- Al13Fe2 [P-1]: r²SCAN single-crystal elastic constant C45 -1.3 GPa, single-crystal elastic constant C46 6.2 GPa, single-crystal elastic constant C56 4.6 GPa
- Mg23La6Se [Fm-3m]: r²SCAN single-crystal elastic constant C11 61.2 GPa, single-crystal elastic constant C12 30.7 GPa, single-crystal elastic constant C44 32.3 GPa
- Ca2Mn2O7 [P-1]: r2SCAN+U single-crystal elastic constant C45 -4.4 GPa, single-crystal elastic constant C46 -7.2 GPa, single-crystal elastic constant C56 -2.0 GPa
- Zr5HfP6 [C2/m]: r²SCAN single-crystal elastic constant C11 250 GPa, single-crystal elastic constant C12 73.5 GPa, single-crystal elastic constant C13 106 GPa, single-crystal elastic constant C22 251 GPa, single-crystal elastic constant C23 106 GPa, single-crystal elastic constant C33 217 GPa
- InZrTe [I4/mmm]: r²SCAN single-crystal elastic constant C11 140 GPa, single-crystal elastic constant C12 76.2 GPa, single-crystal elastic constant C13 48.0 GPa, single-crystal elastic constant C33 146 GPa, single-crystal elastic constant C44 45.2 GPa, single-crystal elastic constant C66 79.3 GPa
- In3SnBr5 [P212121]: r2SCAN+rVV10 single-crystal elastic constant C11 30.4 GPa, single-crystal elastic constant C12 18.7 GPa, single-crystal elastic constant C13 16.2 GPa, single-crystal elastic constant C22 25.7 GPa, single-crystal elastic constant C23 15.5 GPa, single-crystal elastic constant C33 32.2 GPa
- Sr2TeF2 [I4/mmm]: r²SCAN single-crystal elastic constant C11 107 GPa, single-crystal elastic constant C12 18.1 GPa, single-crystal elastic constant C13 31.1 GPa, single-crystal elastic constant C33 81.8 GPa, single-crystal elastic constant C44 22.2 GPa, single-crystal elastic constant C66 22.2 GPa
- Pd5PtAg4 [P4/mmm]: r²SCAN single-crystal elastic constant C11 236 GPa, single-crystal elastic constant C12 90.1 GPa, single-crystal elastic constant C13 133 GPa, single-crystal elastic constant C33 190 GPa, single-crystal elastic constant C44 69.2 GPa, single-crystal elastic constant C66 27.9 GPa
- ZnCu2RhBa4 [P-6m2]: r2SCAN+rVV10 single-crystal elastic constant C11 42.9 GPa, single-crystal elastic constant C12 22.7 GPa, single-crystal elastic constant C13 7.5 GPa, single-crystal elastic constant C33 25.1 GPa, single-crystal elastic constant C44 1.6 GPa
- TiNiGa [P63/mmc]: r²SCAN single-crystal elastic constant C11 301 GPa, single-crystal elastic constant C12 125 GPa, single-crystal elastic constant C13 92.6 GPa, single-crystal elastic constant C33 205 GPa, single-crystal elastic constant C44 60.3 GPa
- Bi3HfNbO9 [P21]: r²SCAN single-crystal elastic constant C44 49.9 GPa, single-crystal elastic constant C55 60.2 GPa, single-crystal elastic constant C66 68.2 GPa, single-crystal elastic constant C15 -2.2 GPa, single-crystal elastic constant C25 0.0 GPa, single-crystal elastic constant C35 -5.3 GPa
- Ga7Fe9O24 [P1]: r2SCAN+U single-crystal elastic constant C11 321 GPa, single-crystal elastic constant C12 149 GPa, single-crystal elastic constant C13 135 GPa, single-crystal elastic constant C22 283 GPa, single-crystal elastic constant C23 140 GPa, single-crystal elastic constant C33 278 GPa